Calculated properties

| crystal | space group | case | method | remark | result | observed |
|---|---|---|---|---|---|---|
| SnCSi6 | Pm, No. 6 | - | DFT-PBEsol | - | mean distance from Sn to its 4 nearest neighbours 2.437 Å; mean distance from C to its 4 nearest neighbours 2.084 Å | - |
| Ta2NbSi6(001) surface | C222, No. 21 | 19.7 Å film | DFT-PBEsol | - | mean distance to the nearest neighbour 2.571 Å; distance between the film's outermost nuclei 17.66 Å; shortest distance between two atoms 2.527 Å | - |
| TiMoC(11-20) surface | P3m1, No. 156 | 4.5 Å film | DFT-PBE | - | surface energy 2.91 J/m2 | - |
| ordered Ga0.75Al0.25Sb | P3m1, No. 156 | antimony-site selenium (site 1 of 4), 1 in 16 | DFT-PBEsol | - | theoretical gap between filled and empty levels 0.000 eV | - |
| ordered Sn0.2Si0.8C | R3m, No. 160 | neutral tin antisite on the silicon site (site 3 of 4), 40-atom cell | DFT-PBEsol | - | mean outward shift of the defect site's first shell of neighbours 0.176 Å; largest shift of a host atom 0.207 Å | - |
| NaAlAsI | Fmmm | (110) surface, 5.9 Å film | HSE06@PBE | - | electron affinity 3.48 eV | - |
| SnCuO2 | Cm | sheet, 2 layers | rVV10 | - | density of states at the Fermi level 0.270 states/eV per atom | - |
| SiO2 | C2, No. 5 | silicon-site gallium (site 1 of 3), 1 in 8 | WC | - | theoretical widest gap near the Fermi level 5.536 eV; theoretical gap between filled and empty levels 0.088 eV | undoped SiO2 (amorphous, fused silica): band gap 9.0 eV (298 K) |
| Co(111) surface | Fm-3m, No. 225 | 14.2 Å film | DFT (LDA) | doubtful: it includes the strain energy of another functional's geometry | surface energy 2.66 J/m2 | Co (Fm-3m): mean surface energy 2.282 J/m² (high temperature, near melting point) |
| TiVO4 | P-42_1m, No. 113 | - | DFT-PBEsol | - | formation energy -2.79 eV/atom | - |
| InGaSbBi | R3m, No. 160 | neutral missing antimony atom, 28-atom cell, from the pure elements | r2SCAN+D4 | doubtful: it includes the strain energy of another functional's geometry | formation energy 1.60 eV | - |
| ordered Mg0.5Zn0.5O | Cmmm, No. 65 | - | DFT-HSE06 | - | theoretical band gap 3.73 eV | Mg0.5Zn0.5O (alloy): band gap 4.5 eV (film) |
| InAl2BP4 | P3m1, No. 156 | neutral missing aluminum atom (site 1 of 2), 32-atom cell | DFT-r2SCAN | doubtful: the moment doesn't fit the electron count, so bands are partly filled on this k-mesh | net spin moment of the cell 0.775 μB; largest spin moment on one atom 0.058 μB | - |
| SbI3Cl5F3 | P1, No. 1 | - | SevenNet-l3i5 (machine-learned potential) | doubtful: it includes the strain energy of another functional's geometry | energy of mixing from SbI3Cl8 and SbI3F8 in the P-1 structure 14.44 meV/atom | - |
| Cd2Hg2S3Se | R3m, No. 160 | neutral missing cadmium atom (next to 1 S and 3 Se), 32-atom cell | PBE+D3(BJ) | - | theoretical gap between filled and empty levels 0.000 eV | - |
| GaS | P-6m2, No. 187 | free-standing 2D crystal, 1 layer | r2SCAN+D3(BJ) | - | hole mass (harmonic mean over directions) 3.359 m_e | - |